Calculations on the 119Sn Mössbauer resonance in TiPdCuSn (F-43m) with r2SCAN yield a Sn isomer shift relative to CaSnO3 or SnO2 of 1.28 mm/s and a ΔE_Q(Sn) of 0.00 mm/s.

With r2SCAN, we obtain for La4CoSn2 (P21/m) a compression modulus of 43 GPa.

Calculations on Cs2ThAt6 (Fm-3m) with r²SCAN+rVV10 yield a volume of 51 A^3/atom.

With r2SCAN, we obtain for NaCuZrTeSe2 (Cmcm) an average volume of sodium atoms by Bader partitioning of 10.3 Å^3, an average volume of copper atoms by Bader partitioning of 14.3 Å^3, an average volume of zirconium atoms by Bader partitioning of 14.0 Å^3, an average volume of tellurium atoms by Bader partitioning of 38.4 Å^3 and an average volume of selenium atoms by Bader partitioning of 34.4 Å^3.

Calculations on NaAsTeO5 (P-1) with r2SCAN yield a r2SCAN band gap without spin-orbit coupling of 3.82 eV.

Calculations on Au8Zn5Ga (I-4) with r2SCAN yield a N_5d(E_F) of Au in states/(eV·Au atom) of 0.066, a N_3d(E_F) of Zn in states/(eV·Zn atom) of 0.007, a N_4s(E_F) of Ga in states/(eV·Ga atom) of 0.11 and a N_4p(E_F) of Ga in states/(eV·Ga atom) of 0.39.

With r2SCAN, we obtain for BaCuP2 (Cmcm) an electric field gradient (EFG) V_zz at barium nuclei of -1.74 ×10²¹ V/m², a quadrupole asymmetry parameter for barium of 0.15, a size of the Ba NMR quadrupolar coupling C_Q of 9.94 MHz, a highest-frequency Ba NQR line of 4.99 MHz, an electric field gradient (EFG) V_zz at copper nuclei of 1.60 ×10²¹ V/m² and a quadrupole asymmetry parameter for copper of 0.51.

Calculations on Gd3ZnO (Pm-3m) with r2SCAN yield an optical absorption per unit volume of a small spherical particle in water between 400 and 700 nm of 20 μm²/μm³ and an optical absorption per unit volume of a small spherical particle in water between 700 and 1350 nm of 6.3 μm²/μm³.

With r2SCAN, we obtain for LaYO2(O2) (Cm) an electric field gradient (EFG) V_zz at lanthanum nuclei of 4.36 ×10²¹ V/m², a quadrupole asymmetry parameter for lanthanum of 0.51, a size of the La NMR quadrupolar coupling C_Q of 21.7 MHz, a highest-frequency La NQR line of 4.53 MHz, an electric field gradient (EFG) V_zz at yttrium nuclei of 2.68 ×10²¹ V/m² and a quadrupole asymmetry parameter for yttrium of 0.05.

With r2SCAN, we obtain for Ca3Pd2Ge7 (Cmmm) a λ_dip (reflectance) of 400 nm and a reflectivity at the dip of 49 %.

Calculations on Tb4Co2C3 (P2/m) with r2SCAN yield a net magnetic moment excluding 4f moments of 0.15 μB per formula unit, a magnetic polarization J with 4f moments omitted of 0.011 T and a degree of spin polarisation at the Fermi energy in per cent (4f moments omitted) of 6.

With HSE06, we obtain for Ti5Nb2O14 (Cmmm) a theoretical energy gap of 0.0 eV.

Calculations on NiFe2V3(PO4)6 (P1) with r²SCAN+U yield a B/G of 3.02, a longitudinal speed of sound of 7.67 km s⁻¹, a transverse sound velocity of 3.68 km s⁻¹, a mean sound velocity v_m of 4.14 km s⁻¹, a characteristic Debye temperature Θ of 539 K and a glass limit of κ_lat of 1.6 W/mK.

With r2SCAN, we obtain for VW2Mo2 (C2/m) (remark: metallic, and in good metals electrons carry most of the heat) a B/G of 2.21, a longitudinal speed of sound of 5.78 km s⁻¹, a transverse sound velocity of 3.07 km s⁻¹, a mean sound velocity v_m of 3.43 km s⁻¹, a characteristic Debye temperature Θ of 412 K and a glass limit of κ_lat of 1.1 W/mK.

Calculations on Fe5As (Cmmm) with r2SCAN yield a theoretical energy gap of 0.0 eV.

Calculations on LiHg2GaS4 (I-42m) with HSE06 yield a theoretical direct band gap of 1.98 eV, a theoretical band gap with SOC of 1.96 eV and a theoretical smallest same-k valence-to-conduction gap with SOC of 1.96 eV.